Calculated properties

When amorphous (HfO$_2$)$_{0.758}$(Ta$_2$O$_5$)$_{0.205}$(Nb$_2$O$_5$)$_{0.037}$ is calculated with r²SCAN (remark: a learned potential made the glass), the dielectric constant κ (static) is 17.887.
When amorphous SnO$_2$–ZnO–In$_2$O$_3$ (62.6 mol% SnO$_2$, 27.5 mol% ZnO, 9.9 mol% In$_2$O$_3$) is calculated with r²SCAN (remark: a learned potential made the glass), the dielectric constant κ (static) is 14.574.